DFT results

AuGeSe3 (C2/m) by r²SCAN+rVV10 -> imaginary part of the interband dielectric function at 0.5 eV 0.39, imaginary part of the interband dielectric function at 0.75 eV 0.00, imaginary part of the interband dielectric function at 1 eV 0.21, imaginary part of the interband dielectric function at 1.25 eV 3.0, imaginary part of the interband dielectric function at 1.5 eV 7.8, imaginary part of the interband dielectric function at 2 eV 11
KCrF3 (P4/mmm) by HSE06 -> calculated minimum direct band gap 3.80 eV